First-principles data

Calculations on the aqueous cleavage of the Si-O bond of Si(CH(CH3)2)(OH)2-OSiH3 (a cluster model of a low-k film or a silane's monolayer) by acid hydrolysis with H3O⁺ (3 additional explicit water molecules, 1 M etchant, associative mechanism) with PBE0-D3(BJ)/SMD//B3LYP-D4 (remark: this method missed its lab check; probably too high, as the hydronium must stay beside the bond) yield a Gibbs energy of the reactant complex relative to the separated reactants (25 °C) of 25.7 kJ/mol, a Gibbs energy of the intermediate relative to the separated reactants (adduct, 25 °C) of 96.5 kJ/mol and a Gibbs energy of the product complex relative to the separated reactants (25 °C) of 40.3 kJ/mol.

Calculations on a Ga atom (bonded to 4 O; 3.80 Å from the defect) at an O vacancy holding two H (charge +2; as one H on metal and a hydroxyl; the missing O was bonded to 2 In and 2 Ga; nearest metals Ga at 1.8 Å, In at 2.0 Å, Ga at 2.4 Å, In at 2.6 Å and In at 3.7 Å) in amorphous InGaZnO4 (cooled at 270 K/ps) with LAK on r2SCAN geometries (remark: such values missed their lab check; a learned potential made the glass) yield a quadrupole coupling C_Q of ⁷¹Ga of -14.7 MHz.

Calculations on a Ga atom (with a share of the trapped electrons; neighbours O at 1.87, 1.87 and 1.96 Å; nearest metal Ga at 2.50 Å; 1.51 Å from the defect) at an O vacancy (charge 0; the missing O was bonded to 3 Ga; nearest metals Ga at 1.5 Å, Ga at 1.7 Å, Ga at 2.5 Å, In at 3.0 Å and Ga at 3.3 Å) in non-crystalline In-Ga oxide of metal composition In:Ga = 1:1 with DFT-r2SCAN (remark: a learned potential made the glass) yield a gain of s electrons in the atom's sphere (relative to the same atom without the defect) of 0.10.

Calculations on the cleavage of the Si–Si bond in the Si cluster model Si(OH)3-SiH3 by aqueous HF2⁻ (2 additional explicit water molecules, 1 M etchant, associative mechanism) with ωB97M-V/SMD//B3LYP-D4 (remark: this method missed its lab check) yield a gas-phase electronic part of the Gibbs energy barrier at 25 °C of -96.6 kJ/mol, a continuum solvation part of the Gibbs energy barrier at 25 °C of 95.8 kJ/mol, a zero-point part of the Gibbs energy barrier at 25 °C of 5.6 kJ/mol, a thermal enthalpy part of the Gibbs energy barrier at 25 °C of 2.3 kJ/mol and an entropic (-TΔS) part of the Gibbs energy barrier at 25 °C of 42.2 kJ/mol.

Calculations on interstitial Cu in Si-rich a-SiN:H (13 at.% H) (charge: +1, configurational average over supercells) with HSE06 on r2SCAN geometries (remark: not checked against measurements; the glass is a bond-switching model) yield a barrier to migrate 10 Å from its lowest site of 2.19 eV.

With transition-state theory on HSE06-D3(BJ)//r2SCAN+rVV10 with a ωB97M-V cluster correction, we obtain for the etch step (*O)3Si(NH2) + HCl(g) → (*O)2SiCl(NH2) + *OH (HCl breaking the Si-O back bond) on OH-terminated SiO2(101) (α-cristobalite, single silanols, 4.9 OH nm⁻²) (cell area 1.63 nm²) (remark: r2SCAN+rVV10 missed its lab check on barriers) a log10 of the rate of crossing the barrier in s⁻¹ (from the gas at 1 Torr, per free site, 25 °C) of -19.2, a log10 of the rate of crossing the barrier in s⁻¹ (from the gas at 1 Torr, per free site, 250 °C) of -10.1, a log10 of the rate of crossing the barrier in s⁻¹ (from the gas at 1 Torr, per free site, 600 °C) of -5.2, a log10 of the rate constant of crossing the barrier in s⁻¹ (from the adsorbed state, 25 °C) of -15.7, a log10 of the rate constant of crossing the barrier in s⁻¹ (from the adsorbed state, 250 °C) of -4.1 and a log10 of the rate constant of crossing the barrier in s⁻¹ (from the adsorbed state, 600 °C) of 2.0.

With PBE0-D3(BJ)//ωB97X-D3(BJ), we obtain for the electron-induced heterolytic dissociation BO(OH) → BO⁻ + OH⁺ in the gas phase (remark: not checked against measurements) a thermochemical threshold energy at 0 K of 16.60 eV.

With transition-state theory on r2SCAN+rVV10, we obtain for the reaction RuCpEt(CO)2 → C9H9O2Ru* + H* (by C-H scission; RuCpEt(CO)2 = dicarbonyl(cyclopentadienyl)(ethyl)ruthenium) at a full inhibitor layer of acetic acid (bound by AcOH → C2H3O2* + ½ H2; 7.6 per nm²), less one molecule per cell, on bare Ru(0001) (1.57 nm² cell, gas at 10 Pa) (remark: not checked against measurements; with estimated vibrations) a Arrhenius activation energy of the reaction from the adsorbed state (250 °C) of 0.97 eV, a log10 of the prefactor of the reaction from the adsorbed state in s⁻¹ (250 °C) of 11.0, a log10 of the rate constant of the reaction from the adsorbed state in s⁻¹ (250 °C) of 1.7 and a log10 of the reaction probability per collision (250 °C) of -12.4.